According to DD-RSH-CAM, a V_O center in BiAuO3 (#62) (site 8d at 0.12 0.55 0.69) (remark: further charges may be stable) has a (1+/0) thermodynamic transition level above the valence band edge of 1.34 eV and a donor ionization energy (1+/0) of 1.13 eV.